{"compound": "isolated neutral Xe–Pb diatomic system", "system": "pair energy minus the sum of the isolated-atom energies, lowest state found", "method": "scalar-relativistic ωB97M-V", "remark": "not checked against measurements; lacks spin-orbit coupling, which matters here", "interaction energy ΔE_int at 3.25 Å [eV]": -0.082}
{"compound": "isolated neutral Xe–Re diatomic system", "system": "pair energy minus the sum of the isolated-atom energies, lowest state found", "method": "scalar-relativistic ωB97M-V", "remark": "not checked against measurements", "interaction energy ΔE_int at 0.9 Å [eV]": 510.0, "interaction energy ΔE_int at 1 Å [eV]": 327.6, "interaction energy ΔE_int at 1.1 Å [eV]": 214.2}
{"compound": "isolated neutral He–Te diatomic system", "system": "pair energy minus the sum of the isolated-atom energies, lowest state found", "method": "scalar-relativistic MP2", "remark": "not checked against measurements", "interaction energy ΔE_int at 1.4 Å [eV]": 4.115, "interaction energy ΔE_int at 1.5 Å [eV]": 3.002, "interaction energy ΔE_int at 1.6 Å [eV]": 2.331, "interaction energy ΔE_int at 1.8 Å [eV]": 1.684, "interaction energy ΔE_int at 2 Å [eV]": 1.190, "interaction energy ΔE_int at 2.2 Å [eV]": 0.645}
{"compound": "an isolated pair of neutral Sr and Cd atoms", "system": "lowest electronic state found, relative to the separate atoms", "method": "scalar-relativistic LDA", "remark": "not checked against measurements", "interaction energy ΔE_int at 2.2 Å [eV]": 3.361, "interaction energy ΔE_int at 2.4 Å [eV]": 1.929, "interaction energy ΔE_int at 2.6 Å [eV]": 0.943, "interaction energy ΔE_int at 2.8 Å [eV]": 0.362, "interaction energy ΔE_int at 3 Å [eV]": 0.032, "interaction energy ΔE_int at 3.25 Å [eV]": -0.170}
{"compound": "isolated neutral Sc–Ir diatomic system", "system": "pair energy minus the sum of the isolated-atom energies, lowest state found", "method": "scalar-relativistic MP2", "remark": "not checked against measurements", "interaction energy ΔE_int at 0.7 Å [eV]": 669.3, "interaction energy ΔE_int at 0.8 Å [eV]": 384.0, "interaction energy ΔE_int at 0.9 Å [eV]": 224.5}
{"compound": "isolated neutral Se–Re diatomic system", "system": "pair energy minus the sum of the isolated-atom energies, lowest state found", "method": "scalar-relativistic LDA", "remark": "not checked against measurements", "interaction energy ΔE_int at 0.35 Å [eV]": 8708.6, "interaction energy ΔE_int at 0.4 Å [eV]": 5942.2, "interaction energy ΔE_int at 0.45 Å [eV]": 4187.4, "interaction energy ΔE_int at 0.5 Å [eV]": 3001.2, "interaction energy ΔE_int at 0.6 Å [eV]": 1566.0, "interaction energy ΔE_int at 0.7 Å [eV]": 867.8}
{"compound": "an isolated pair of neutral Sr and Zr atoms", "system": "lowest electronic state found, relative to the separate atoms", "method": "scalar-relativistic CCSD(T)", "remark": "not checked against measurements", "interaction energy ΔE_int at 1.8 Å [eV]": 9.262, "interaction energy ΔE_int at 2 Å [eV]": 4.227, "interaction energy ΔE_int at 2.2 Å [eV]": 1.985}
{"compound": "isolated neutral Ti–In diatomic system", "system": "pair energy minus the sum of the isolated-atom energies, lowest state found", "method": "scalar-relativistic r2SCAN", "remark": "not checked against measurements", "interaction energy ΔE_int at 0.6 Å [eV]": 1026.6, "interaction energy ΔE_int at 0.7 Å [eV]": 586.2, "interaction energy ΔE_int at 0.8 Å [eV]": 354.5, "interaction energy ΔE_int at 0.9 Å [eV]": 225.8}
{"compound": "isolated neutral H–Na diatomic system", "system": "pair energy minus the sum of the isolated-atom energies, lowest state found", "method": "scalar-relativistic MP2", "remark": "not checked against measurements", "interaction energy ΔE_int at 0.6 Å [eV]": 21.11, "interaction energy ΔE_int at 0.7 Å [eV]": 14.42, "interaction energy ΔE_int at 0.8 Å [eV]": 9.998, "interaction energy ΔE_int at 0.9 Å [eV]": 6.735, "interaction energy ΔE_int at 1 Å [eV]": 4.255, "interaction energy ΔE_int at 1.1 Å [eV]": 2.389}
{"compound": "isolated neutral Mn–Pb diatomic system", "system": "pair energy minus the sum of the isolated-atom energies, lowest state found", "method": "scalar-relativistic CCSD(T)", "remark": "not checked against measurements", "interaction energy ΔE_int at 0.35 Å [eV]": 7432.3, "interaction energy ΔE_int at 0.8 Å [eV]": 473.7, "interaction energy ΔE_int at 0.9 Å [eV]": 297.6}
{"compound": "isolated neutral Cl–Sn diatomic system", "system": "pair energy minus the sum of the isolated-atom energies, lowest state found", "method": "scalar-relativistic Hartree-Fock", "remark": "not checked against measurements", "interaction energy ΔE_int at 2 Å [eV]": -1.061, "interaction energy ΔE_int at 2.2 Å [eV]": -2.376}
{"compound": "isolated neutral N–Re diatomic system", "system": "pair energy minus the sum of the isolated-atom energies, lowest state found", "method": "scalar-relativistic MP2", "remark": "not checked against measurements", "interaction energy ΔE_int at 0.5 Å [eV]": 779.4, "interaction energy ΔE_int at 0.6 Å [eV]": 427.8, "interaction energy ΔE_int at 0.7 Å [eV]": 238.7}